Computed values

| formula | space group | method | remark | bulk modulus [GPa] |
|---|---|---|---|---|
| Sr$_{4}$Pt | P2/m | PET-OMat-S (machine-learned potential) | - | 14 |
| Cu$_{2}$HgTiSe$_{4}$ | I-42m | PET-OMat-S (machine-learned potential) | - | 59 |
| Ga$_{2}$Te$_{5}$ | C2/m | rVV10 | - | 23 |
| Cs3RbHFBr2 | Pm | GGA-PBEsol | - | 13 |
| SOBr$_{2}$ | P2$_{1}$/m | SevenNet-l3i5+D3(BJ) (machine-learned potential) | - | 12 |
| CoNiB$_{2}$ | Amm2 | HSE12s | - | 314 |
| NiAu$_{2}$Zn | P4/mmm | MACE-MPA-0 (machine-learned potential) | - | 137 |
| ZrP2O6F2 | P-3m1 | HSE06+D3(BJ) | - | 39 |
| Ga$_{5}$PAs$_{3}$Sb | R3m | PET-OMat-S (machine-learned potential) | - | 57 |
| K$_{2}$Li$_{2}$SrP$_{2}$ | R-3m | MACE-MPA-0 (machine-learned potential) | - | 17 |
| B$_{5}$N$_{4}$P | I-4 | r²SCAN | - | 311 |
| Co$_{6}$CuRuAl$_{4}$ | I4mm | r²SCAN | doubtful: it relaxed to a cell whose proportions differ from the given one's by over 8% | 157 |
| CsKNa$_{2}$Te$_{2}$ | P4mm | GGA-PBEsol | - | 17 |
| Zn$_{2}$HgSTe$_{2}$ | Imm2 | Stillinger-Weber (force field) | - | 62 |
| HfCuAl$_{2}$ | P4/mmm | HSE06 | - | 117 |
| Ca$_{2}$SbBr | P4/mmm | MACE-MPA-0 (machine-learned potential) | - | 36 |
| Hg$_{3}$ZnSeTe$_{3}$ | Pmm2 | Stillinger-Weber (force field) | - | 47 |
| Y2H2SeS3 | Pm | MACE-MPA-0+D3(BJ) (machine-learned potential) | - | 29 |
| Ag2TlGaO4 | P-3m1 | HSE06 | - | 125 |
| IrGe | P213 | HSE06 | - | 239 |
| ZrTi2Al2 | P4/mbm | MACE-MPA-0 (machine-learned potential) | - | 127 |
| Mg$_{2}$Cd$_{4}$S$_{3}$Se$_{3}$ | P3m1 | GGA-PBEsol | - | 54 |
| YCd$_{2}$SbO$_{6}$ | R3 | SevenNet-0 (machine-learned potential) | - | 144 |
| Ag$_{3}$Al$_{5}$ | Amm2 | EAM (force field) | doubtful: it relaxed to a cell whose proportions differ from the given one's by over 8% | 102 |
| GeSi$_{3}$C$_{3}$Sn | Amm2 | GGA-PBEsol | - | 142 |
| B3N2P | I-4m2 | PET-MAD-S 1.6 (machine-learned potential) | - | 252 |
| Pb3SiGe8 | P1 | PET-OMat-S (machine-learned potential) | - | 47 |
| In$_{2}$ScAlO$_{6}$ | R-3 | GGA-PBEsol | - | 156 |
| Cu$_{7}$Ge | Fm-3m | HSE06 | - | 128 |
| Na$_{2}$CdZn$_{3}$AlGaO$_{8}$ | P1 | r²SCAN | - | 113 |
| Ba$_{4}$Te$_{3}$O | Pm-3m | PET-MAD-S 1.6 (machine-learned potential) | - | 34 |
| TaMoS3Te | P3m1 | rVV10 | - | 44 |